First-principles data

InAu3CuPd5(221) surface (C2/m, no. 12) / DFT (r2SCAN) / work function 5.0 eV
Rh5Zn2In5 (Pmn21), (100) surface / r2SCAN+rVV10 / work function 4.5 eV
Sc2Zr2N3 (C2/m), (101) surface / DFT (r2SCAN) / work function 3.0 eV
VTe3 (Cmcm), (041) surface / r2SCAN+rVV10 / work function 4.9 eV
Li4Ba2SrBi4 (Immm), (011) surface / r2SCAN+rVV10 / work function 3.4 eV
Nb2S (P4/nmm), (001) surface / r2SCAN+rVV10 / work function 4.2 eV
NiMg2Li(331) surface (Fm-3m, no. 225), spin-unpolarized / DFT (r2SCAN) / work function 3.5 eV
AgCdZnTe3 (P-3m1), (10-12) surface / r2SCAN+rVV10 / work function 5.1 eV
AlNiPt2(221) surface (P4/mmm, no. 123) / DFT (r2SCAN) / work function 4.8 eV
HfTi2N3 (Cmcm), (100) surface / DFT (r2SCAN) / work function 2.5 eV
CaLiB9(113) surface (P4/mmm, no. 123) / DFT (r2SCAN) / work function 4.2 eV
B33 CuZr(130) surface / DFT (r2SCAN) / work function 3.9 eV
TaBe3N3(10-12) surface (P63/mmc, no. 194) / DFT (r2SCAN) / work function 4.2 eV
W3Si (P4/nmm), (001) surface / DFT (r2SCAN) / work function 4.5 eV
Fe3MnN4(010) surface (Pmc21, no. 26) / DFT (r2SCAN) / work function 4.2 eV
In5Ge4Se14(001) surface (C2/m, no. 12) / r2SCAN+rVV10 / work function 6.1 eV
Heusler VCo2Si(211) surface / DFT (r2SCAN) / work function 4.3 eV
Ra2As(0001) surface (P-3m1, no. 164) / r2SCAN+rVV10 / work function 2.7 eV
Pt2B(11-22) surface (P-3m1, no. 164) / r2SCAN+rVV10 / work function 5.3 eV
Bi2AgTe4(601) surface (C2/m, no. 12) / r2SCAN+rVV10 / work function 5.0 eV
TaBaO3(210) surface (Pm-3m, no. 221) / DFT (r2SCAN) / work function 2.1 eV
NaHf2NS2 (P-3m1), (01-12) surface / DFT (r2SCAN) / work function 2.8 eV
MgSiB2(110) surface (P42/mmc, no. 131) / DFT (r2SCAN) / work function 4.1 eV
Be2CoFe(105) surface (I4/mmm, no. 139) / DFT (r2SCAN) / work function 4.2 eV